monoclinic KCaAgSnO4 (space group P21/c, No. 14) was studied in r2SCAN+rVV10, where its formation energy from the elements equals -1.95 eV per atom.

Mg3Nb6O11 (space group P-3m1) was studied in r2SCAN0, where its formation energy from the elements equals -2.75 eV per atom.

triclinic K(HNO3)2(NO3) (space group P1, No. 1) was studied in r2SCAN+rVV10, where its formation energy from the elements equals -0.70 eV per atom.

Within r2SCAN+rVV10, rhombohedral BaMgSbCl (space group R-3m, No. 166) is found to have a formation energy from the elements of -1.71 eV per atom.

Within DFT (r2SCAN), Fe7Rh6 (space group R-3) is found to have a formation energy from the elements of -0.05 eV per atom.

SnMoO4F2 (space group P-1) was studied in r2SCAN+rVV10, where its formation energy from the elements equals -2.14 eV per atom.

Within DFT-LDA, monoclinic Ta3Ir4Ga (space group C2/m, No. 12) is found to have a formation energy from the elements of -0.54 eV per atom.

Within DFT (r2SCAN), La2Nb2C3 (space group P21/m) is found to have a formation energy from the elements of -0.41 eV per atom.